First-principles data

r2SCAN predicts that O1 Ti3 [P-31c] has a magnetic moment of 0.00 μ_B/atom. RPBE predicts that the (110) Bi2 Hf3 Ru8 Sc3 surface [Pm-3m] (remark: on the ScHfRu2 side of (110), next to Hf, Ru and Sc) has a dissociation barrier of adsorbed N2 (RPBE) of 1.34 eV, a RPBE energy of the N2 dissociation transition state relative to the gas-phase molecule and clean surface of 0.06 eV and a RPBE energy of N2 fragments coadsorbed on neighboring sites of -1.35 eV. r2SCAN+U predicts that Ba16 Mn1 Ni15 O32 [P2/m] has a V/N of 15.8 Å3/atom. r2SCAN gives Co6 Nb1 Sn3 [P63/m] a calculated energy band gap of 0.00 eV. r2SCAN gives Hf4 N2 P3 [P63/mmc] (slab: large) (remark: −0.55 eV on another face) an E_ads of CO (r2SCAN) of -1.02 eV. r2SCAN gives H2 O4 Si1 Sr1 [P212121] a V/N of 10.9 Å3/atom. r2SCAN+U predicts that Ag1 Cu16 La15 O48 [Cm] has a shear modulus of 74 GPa and a modulus of elasticity in tension of 191 GPa. HSE06 predicts that Pb1 S4 Se2 Sn1 Zr2 [Pmn21] has a calculated energy band gap of 1.39 eV. r2SCAN gives Ce1 O1 Si1 [Cmcm] a volumetric mass density of 5.67 g/cm^3, an energy relative to the most stable decomposition products of 52 meV atom⁻¹, a cohesive energy of 6.05 eV per atom and a total DOS at the Fermi energy of 0.73 per eV per atom. r2SCAN+U+rVV10 predicts that B1 C19 N4 [Cm] has an exfoliation energy per unit area of 65.2 meV Å⁻² and an exfoliation energy excluding the vdW contribution of 46.9 meV Å⁻². HSE06 predicts that La2 O1 Sn1 [I-42d] has a calculated direct gap Eg^dir of 0.35 eV and a calculated fundamental gap including spin–orbit effects of 0.00 eV. r2SCAN predicts that Al6 Ca4 O13 [I-43m] has an energy gain upon hole self-trapping of 1.03 eV, a self-trapped hole (STH) level above Ev of 2.13 eV and an O-centered hole polaron level depth of 2.13 eV.